triclinic V<sub>2</sub>OF<sub>5</sub> (P1, triclinic)
functional: r2SCAN+U shifted to the HSE06 gap
static index of refraction (electronic only): 1.82
high-frequency dielectric constant: 3.32
589 nm refractive index: 1.93
long-wavelength refractive-index anisotropy: 0.355
birefringence (λ = 589 nm): 0.476
Abbe number (ν<sub>d</sub>): 7.8

C9H13NOS2 (P21/m)
functional: r2SCAN+rVV10 shifted to the HSE06 gap
static index of refraction (electronic only): 1.79
high-frequency dielectric constant: 3.22
589 nm refractive index: 1.84
long-wavelength refractive-index anisotropy: 0.314
birefringence (λ = 589 nm): 0.373
Abbe number (ν<sub>d</sub>): 20

orthorhombic C<sub>10</sub>H<sub>8</sub>N<sub>2</sub>O<sub>5</sub> (Ima2, orthorhombic)
functional: r2SCAN+rVV10 shifted to the HSE06 gap
static index of refraction (electronic only): 1.83
high-frequency dielectric constant: 3.34
589 nm refractive index: 1.91
long-wavelength refractive-index anisotropy: 0.504
birefringence (λ = 589 nm): 0.606
direct absorption edge (α = 1 μm⁻¹): 2.71 eV

triclinic Ge<sub>7</sub>Si<sub>25</sub> (P1, triclinic)
functional: r2SCAN shifted to the HSE06 gap
static index of refraction (electronic only): 3.40
high-frequency dielectric constant: 11.6
589 nm refractive index: 3.89
long-wavelength refractive-index anisotropy: 0.007
birefringence (λ = 589 nm): 0.017
direct absorption edge (α = 1 μm⁻¹): 2.55 eV

orthorhombic BaGdCuTeSe<sub>2</sub> (Cmcm, orthorhombic)
functional: r2SCAN+rVV10 shifted to the HSE06 gap
static index of refraction (electronic only): 2.63
high-frequency dielectric constant: 6.93
589 nm refractive index: 2.92
long-wavelength refractive-index anisotropy: 0.118
birefringence (λ = 589 nm): 0.160
direct absorption edge (α = 1 μm⁻¹): 2.26 eV

YBiCu2O2S2 (P4mm)
functional: r2SCAN shifted to the HSE06 gap
static index of refraction (electronic only): 2.77
high-frequency dielectric constant: 7.68
589 nm refractive index: 3.05
long-wavelength refractive-index anisotropy: 0.073
birefringence (λ = 589 nm): 0.079
direct absorption edge (α = 1 μm⁻¹): 1.85 eV

monoclinic BiMnWO<sub>6</sub> (Cc, monoclinic)
functional: r2SCAN+U shifted to the HSE06 gap
static index of refraction (electronic only): 2.30
high-frequency dielectric constant: 5.30
589 nm refractive index: 2.41
long-wavelength refractive-index anisotropy: 0.110
birefringence (λ = 589 nm): 0.127
direct absorption edge (α = 1 μm⁻¹): 2.86 eV

cubic Cs<sub>2</sub>RbCrH<sub>6</sub> (Fm-3m, cubic)
functional: r2SCAN shifted to the HSE06 gap
static index of refraction (electronic only): 1.74
high-frequency dielectric constant: 3.02
589 nm refractive index: 1.77
Abbe number (ν<sub>d</sub>): 30
direct absorption edge (α = 1 μm⁻¹): 5.02 eV
calculated onset energy in excess of the band gap E<sub>g</sub>: 0.25 eV